DFT results

Task: estimate the r²SCAN+rVV10 result for TaMo3S5Se3 in P3m1 (+1% biaxial strain in the (0001) plane) (remark: doubtful).
Answer: maximum local spin moment 0.449 μ_B

Q: What does GGA-PBE give for ZrTa2Mn3Si6 in Immm?
A: The maximum local spin moment is 1.460 μ_B.